Calculated properties

compound  space group  case  method  remark  result
Ba<sub>4</sub>GaTaO<sub>8</sub>  No. 65  Rb<sub>Ba</sub> defect (site 1 of 2), dopant: Rb, 25%  BEEF-vdW  -  net spin moment of the cell 1 μB; largest spin moment on one atom 0.275 μB
(010)-oriented AgCdAlTe<sub>3</sub> surface  No. 8  film thickness 11.1 Å  HSE06 hybrid DFT  -  surface energy 0.23 J/m²
HgSbAs  R3m  (11-20) surface, 9.7 Å film  HSE06 hybrid DFT  -  ionization potential 4.42 eV
(110)-oriented MnP-type VS surface  -  film thickness 5.5 Å  DFT (PBEsol)  -  net moment 0.22 μB per atom
Sc<sub>3</sub>CoPd<sub>2</sub>  No. 123  Ni<sub>Co</sub> defect, 1/4 substitution  r2SCAN meta-GGA  doubtful  substitution energy -0.11 eV
BaTiO<sub>3</sub>  No. 20  Bi<sub>Ba</sub> defect (site 1 of 2), 1/6 substitution  r2SCAN meta-GGA  -  substitution energy 5.83 eV
IrNiGe2Si2  R-3m  Bi substituting for Ge, 1 in 8  DFT (PBEsol)  -  density of states within about 0.4 eV of the Fermi level 0.320 states/eV per atom
(010)-oriented PdAu<sub>3</sub>In surface  No. 63  film thickness 10.7 Å  HSE06 hybrid DFT  -  work function 4.79 eV
(110)-oriented CaY<sub>3</sub>Bi<sub>4</sub> surface  No. 13  film thickness 11.2 Å  r2SCAN meta-GGA  -  mean distance to the nearest neighbour 3.091 Å; distance between the film's outermost nuclei 10.24 Å; shortest distance between two atoms 3.004 Å
(010)-oriented Cu<sub>2</sub>GeS<sub>3</sub> surface  No. 43  film thickness 16.7 Å  HSE12s  -  electron affinity 4.33 eV
Cs2NbSBr5  I4mm  neutral Br-on-S antisite, 36-atom cell  r2SCAN meta-GGA  -  mean outward shift of the defect site's first shell of neighbours 0.344 Å; largest shift of a host atom 0.344 Å
Co<sub>2</sub>Ni<sub>2</sub>GeSi<sub>3</sub>  No. 6  Vac<sub>Si</sub>[0] defect (next to 4 Co, 2 Ge and 2 Ni), 32 atoms per supercell, pure elements as reference  HSE06 hybrid DFT  doubtful: it includes the strain energy of another functional's geometry  defect formation energy 3.41 eV
(100)-oriented Mn<sub>3</sub>Co surface  No. 139  film thickness 8.7 Å  MACE-MPA-0 (machine-learned potential)  -  surface energy 2.50 J/m²
(110)-oriented VNbO<sub>4</sub> surface  No. 12  film thickness 7.3 Å  HSE06 hybrid DFT  -  net moment 0.33 μB per atom
Sc<sub>2</sub>S<sub>3</sub>  No. 164  2D form, 1-layer-thick film  r²SCAN+D3(BJ)  doubtful  hole mass (harmonic mean over directions) 0.373 m_e
CsNaPb2Br6  R3  neutral Br vacancy (site 2 of 2), 30-atom cell  r2SCAN meta-GGA  -  net spin moment of the cell 1 μB; largest spin moment on one atom 0.348 μB
SrRhAuGa<sub>2</sub>  No. 67  Pd<sub>Rh</sub> defect, 1/6 substitution  HSEsol  -  density of states within about 0.4 eV of the Fermi level 0.327 states/eV per atom
InGa<sub>5</sub>N<sub>5</sub>Sb  No. 156  Vac<sub>Ga</sub>[0] defect (site 3 of 5), 36 atoms per supercell, pure elements as reference  DFT (PBEsol)  -  defect formation energy 6.34 eV
TiAgCuAl<sub>9</sub>  No. 99  Ag<sub>Al</sub>[0] defect (next to 8 Al and 4 Ti), 24-atom supercell  DFT (PBEsol)  -  density of states within about 0.4 eV of the Fermi level 0.443 states/eV per atom
V3W5  Im-3m  Hf substituting for V, 1 in 12  r²SCAN+SOC  -  density of states within about 0.4 eV of the Fermi level 0.663 states/eV per atom
HfTi<sub>2</sub>B<sub>4</sub>  No. 71  Nb<sub>Ti</sub> defect, 1/10 substitution  DFT-LDA  -  density of states within about 0.4 eV of the Fermi level 0.343 states/eV per atom
VW<sub>4</sub>O<sub>12</sub>  No. 139  Va<sub>W</sub>[0] defect, 34-atom supercell  HSE06 hybrid DFT  doubtful  net spin moment of the cell 1.114 μB; largest spin moment on one atom 0.533 μB
Rh<sub>8</sub>FeCo  No. 65  -  MS-B86bl  -  net moment 0.49 μB per atom
tetragonal SrCuO<sub>2</sub>  -  Au<sub>Cu</sub> defect, 1/8 substitution  r2SCAN meta-GGA  -  lattice constant a 3.949 Å; lattice constant c 3.436 Å; mean distance from the doped site to its 4 nearest neighbours 2.048 Å; change in volume per atom 1.809 %